First-principles data

[DFT-PBE] PbCl4 (C2/c): crystal density = 2.65 g/cm³, E_hull (compound itself excluded from the hull) = 54 meV per atom, cohesive energy E_c = 2.40 eV/atom